{"compound": "diamond cubic elemental silicon", "space_group": "#227", "system": "complex formed by a substitutional sulfur atom and chlorine in an interstitial position, q = 0, S = 1/2, approximate Cs symmetry", "method": "DD-PBE0 on HSE06 geometries", "net spin on all the Cl atoms [electrons]": 0.03, "net spin on all the S atoms [electrons]": 0.02, "net spin on all the Si atoms [electrons]": 0.95}
{"compound": "amorphous In-Ga-Zn oxide (In:Ga:Zn = 10:1:1)", "system": "O atom (bonded to 4 In; 3.49 Å from the defect) at interstitial H (charge -1; as a hydroxyl; nearest metals In at 2.6 Å, In at 2.6 Å, In at 2.8 Å, In at 2.9 Å and In at 3.0 Å)", "method": "r2SCAN", "remark": "such values missed their lab check; a learned potential made the glass; it may ionize in a larger cell; metals trap two of the electrons, and in HSE06 such forms are almost never as stable as charge +1; includes a lasting rearrangement of the glass", "quadrupole coupling C_Q of ¹⁷O [MHz]": -1.80, "field-gradient asymmetry η": 0.77}
{"compound": "Mo on the Co site at the Σ11 (113)[1-10] symmetric tilt grain boundary in fluorite CoSi2", "system": "1 solute atom per 0.94 nm²", "method": "RPBE", "remark": "not checked against measurements", "segregation energy from a substitutional site in bulk CoSi2 (negative if bound) (most stable site) [eV]": -1.51}
{"compound": "CH3-terminated amorphous SiO2 (4.1 Si-CH3 nm⁻²)", "system": "B atom (in BCl2; bonded to 2 Cl, and to C of the surface) of reacted BCl3 (split into CH3BCl2 (with CH3 from the slab, with no bond to the surface) and Cl (on Si)), coverage 0.69 × 10¹⁴ cm⁻²", "method": "r2SCAN+rVV10", "remark": "one small patch, and a learned potential made the glass; other products may be lower", "shortest bond length B-Cl [Å]": 1.75, "longest bond length B-Cl [Å]": 1.76, "bond length B-C (to the surface) [Å]": 1.55, "height above the adsorbate-free surface's top heavy atom [Å]": 1.9}
{"compound": "isolated Hf atom on free-standing monolayer 1H-MoS2 containing a tilt grain boundary of misorientation angle 21.8° made of 5- and 7-membered rings with Mo-Mo homoelemental bonds", "method": "RPBE on r2SCAN+rVV10 geometries", "remark": "the same calculation in r2SCAN+rVV10 missed its lab check", "binding energy (at its deepest site, against the free atom, positive if bound) [eV]": 5.74, "energy relative to the free atom (at the transition state for passing through) [eV]": -4.01, "energy relative to an adatom on the pristine sheet (at its deepest site) [eV]": -3.81, "energy relative to an adatom on the pristine sheet (at the transition state for passing through) [eV]": -2.07}
{"compound": "gas-phase dissociative ionization e⁻ + c-Si6H12 → H11Si6⁺ (SMILES [SiH]1[SiH2][SiH2][SiH2][SiH2][SiH2]1) + H + 2 e⁻", "system": "parent molecule: cyclohexasilane", "method": "B2GP-PLYP-D3(BJ)//ωB97X-D3(BJ)", "remark": "not checked against measurements", "thermochemical threshold energy at 0 K [eV]": 10.00}
{"compound": "titanium disilicide (TiSi2)", "space_group": "#70", "system": "tin at the titanium position, cell axes in order of increasing length a, b, c", "method": "RPBE + defect scattering theory", "remark": "not checked against measurements", "residual resistivity in the dilute limit (averaged over directions) [μΩ cm per at.%]": 36.0}
{"compound": "anti-aligned PtS2 bilayer in the AbC AcB registry", "system": "at 1 GPa vertical pressure, sites listed from the bottom up, capitals for anions", "method": "optB86b-vdW", "remark": "not checked against measurements; sensitive to the choice of valence shells", "interlayer spacing between the facing atomic planes [Å]": 2.680}
{"compound": "CH-covered Mo(321)", "system": "in-plane cell area 1.11 nm²", "method": "r2SCAN+rVV10//rev-vdW-DF2", "remark": "the surface itself rearranges; at best metastable in rev-vdW-DF2", "mean formation energy per adsorbate (11.7 per nm², against CH4(g) and H2(g)) [eV]": 0.70}
{"compound": "gas-phase dissociative ionization e⁻ + AlMe2(PH3) → AlMe2⁺ + PH3 + 2 e⁻", "method": "r2SCAN-D4//ωB97X-D3(BJ)", "remark": "not checked against measurements", "thermochemical threshold energy at 0 K [eV]": 6.78}
{"compound": "tetragonal MoSi2(110) surface (Mo/Si-terminated) containing one Al-on-Mo point defect 4.6 Å deep", "method": "rev-vdW-DF2", "remark": "this method missed its lab check on pure metals", "substitution energy (Al taken from solid Al, Mo returned to solid Mo) [eV]": 3.14}
{"compound": "a free-standing (001) film of 12 cation layers cut from tetragonal (P42/nmc) Hf0.5Zr0.5O2", "system": "indexed on a 3.6 × 3.6 × 5.2 Å cell, Hf and Zr in alternate planes, bare", "method": "r2SCAN on r2SCAN+rVV10 geometries", "remark": "not checked against measurements", "surface energy (mean of both faces) [J/m²]": 1.43, "energy relative to the bulk monoclinic (P21/c) phase [meV per cation]": 304.2, "energy of the crystal that it was cut from relative to the bulk monoclinic (P21/c) phase [meV per cation]": 113.7, "magnitude of the difference between its faces' vacuum levels [eV]": 0.00}